Computed values

According to transition-state theory on r²SCAN+rVV10, the reaction N-H* + SiMe2(nBu)(NMe2) → N-SiMe2(nBu)* + HNMe2 (SiMe2(nBu)(NMe2) = butyl(dimethylamino)dimethylsilane) on amorphous Si₃N₄ surface with 4.3 NH₂ nm⁻² and 4.3 NH nm⁻² (supercell area 2.33 nm², p_gas = 10 Pa) (remark: this method missed its lab check on sticking probabilities; its edge-sharing tetrahedra may be unusually reactive; one patch of a glass that a learned potential made; the slab has a lower form) has a Arrhenius activation energy of the reaction from the adsorbed state (250 °C) of 1.39 eV, a log10 of the prefactor of the reaction from the adsorbed state in s⁻¹ (250 °C) of 11.3, a log10 of the rate constant of the reaction from the adsorbed state in s⁻¹ (250 °C) of -2.1, a log10 of the reverse rate constant in s⁻¹ (250 °C) of -3.6 and a log10 of the reaction probability per collision (250 °C) of -14.0. According to transition-state theory on HSE06-D3(BJ)//r²SCAN+rVV10, the reaction O-H* + MoO2Cl2 → O-MoO2Cl* + HCl at a full inhibitor layer of pinacolborane (bound by HBpin + H* → BC6H12O2* + H2; 2.8 per nm²) on amorphous SiO2 with 4.1 OH per nm² (1.45 nm² cell, gas at 10 Pa) (remark: not checked against measurements; one patch of a glass that a learned potential made; the reference layer relaxed to a lower form; the slab has a lower form; with estimated vibrations) has a Arrhenius activation energy of the reaction from the adsorbed state (400 °C) of 1.76 eV, a log10 of the rate constant of the reaction from the adsorbed state in s⁻¹ (400 °C) of -0.9, a log10 of the reverse rate constant in s⁻¹ (400 °C) of 11.7 and a log10 of the reaction probability per collision (400 °C) of -14.3. At the transition-state theory on optB88-vdW//r²SCAN+rVV10 level, the reaction Ru(EtCp)2 → C14H17Ru* + H* (by C-H scission; Ru(EtCp)2 = bis(ethylcyclopentadienyl)ruthenium) at a full inhibitor layer of butanal (bound by butanal → C4H7O* + ½ H2; 3.8 per nm²), less one molecule per cell, on clean Ru(0001) (supercell area 1.57 nm², p_gas = 10 Pa) (remark: not checked against measurements; the inhibitors move aside, over an unknown barrier; with estimated vibrations) shows a Arrhenius activation energy of the reaction from the adsorbed state (250 °C) of 0.42 eV, a log10 of the rate constant of the reaction from the adsorbed state in s⁻¹ (250 °C) of 8.8, a log10 of the reverse rate constant in s⁻¹ (250 °C) of 7.1 and a log10 of the reaction probability per collision (250 °C) of 0.0. According to transition-state theory on rev-vdW-DF2//r²SCAN+rVV10, the reaction benzotriazole → C6H5N3* (with its ring open) on clean W(110) (supercell area 1.13 nm², p_gas = 10 Pa) (remark: this method missed its lab check on sticking probabilities) has a Arrhenius activation energy of the reaction from the adsorbed state (250 °C) of 0.06 eV, a log10 of the rate constant of the reaction from the adsorbed state in s⁻¹ (250 °C) of 12.7, a log10 of the reverse rate constant in s⁻¹ (250 °C) of 3.3 and a log10 of the reaction probability per collision (250 °C) of 0.0.